Computed values

Crystal	Symmetry	Case	Functional	Remark	Result
MgHg2Te3	Cc	Hg vacancy, site 4a at 0.0 0.42 1.0	r²SCAN+rVV10 with HSE06 band edges	further charges may be stable	trap level Et − Ev (2+/0) 0.02 eV; trap depth Ec − Et (2+/0) 1.03 eV; trap level Et − Ev (0/2-) 0.34 eV; trap depth Ec − Et (0/2-) 0.71 eV
KHfS₂F	P2₁/m	fluorine vacancy	HSE06 hybrid DFT	further charges may be stable	trap level Et − Ev (+/0) 2.67 eV; trap depth Ec − Et (+/0) 0.08 eV
Cd₂P₆O₁₇	P2₁/c	indium substitutional on cadmium	HSE06 hybrid DFT	By its imaginary polar vibration the perfect crystal would distort at 0 K, and these numbers are for the undistorted form	trap level Et − Ev (+/-) 4.94 eV; trap depth Ec − Et (+/-) 1.51 eV
ZnO	-	nitrogen substitutional on oxygen complexed with a chlorine substitutional on oxygen	PBE0	-	trap level Et − Ev (+/0) 1.43 eV
Dy₂OS₂	P2₁/c	vanadium substitutional on dysprosium, 4e site (0.08, 0.14, 0.32)	r²SCAN with HSE06 band edges	4f levels left out	trap level Et − Ev (2+/+) 0.34 eV; trap depth Ec − Et (2+/+) 3.20 eV; trap level Et − Ev (+/0) 0.99 eV; trap depth Ec − Et (+/0) 2.55 eV; trap level Et − Ev (0/-) 2.11 eV; trap depth Ec − Et (0/-) 1.43 eV
stannite-type Cu₂CdSiTe₄	-	copper vacancy	HSE06 hybrid DFT	-	trap level Et − Ev (0/-) 0.04 eV; trap depth Ec − Et (0/-) 1.25 eV
RhGeTe	Pbca	hydrogen at an interstitial site	r²SCAN with HSE06 band edges	-	trap level Et − Ev (+/0) 0.65 eV; trap depth Ec − Et (+/0) 0.01 eV
Cu₂SiSeS₂	Imm2	phosphorus substitutional on silicon	r²SCAN with HSE06 band edges	-	trap level Et − Ev (+/0) 0.50 eV; trap depth Ec − Et (+/0) 0.77 eV; trap level Et − Ev (0/-) 0.88 eV; trap depth Ec − Et (0/-) 0.39 eV
alpha-Al2O3	R-3c	Ga on Al's site next to interstitial O	r2SCAN meta-GGA	-	trap level Et − Ev (+/0) 0.65 eV; trap level Et − Ev (0/2-) 3.34 eV
LaY₃O₆	C2	yttrium vacancy, crystallographic site 4c, frac. coords. [0.25, 0.03, 0.53]	r²SCAN with HSE06 band edges	-	trap level Et − Ev (3+/2+) 0.71 eV; trap depth Ec − Et (3+/2+) 4.48 eV; trap level Et − Ev (2-/3-) 1.70 eV; trap depth Ec − Et (2-/3-) 3.49 eV
CuSi₂P₃	Cc	silicon self-interstitial	r²SCAN with HSE06 band edges	further charges may be stable	trap level Et − Ev (2+/+) 0.70 eV; trap depth Ec − Et (2+/+) 0.28 eV; trap level Et − Ev (+/0) 0.77 eV; trap depth Ec − Et (+/0) 0.21 eV
Ga₂₇As₂₆N	P1	arsenic vacancy, 1a (0.87, 0.5, 0.22)	r²SCAN with HSE06 band edges	-	trap level Et − Ev (+/-) 0.61 eV; trap depth Ec − Et (+/-) 0.46 eV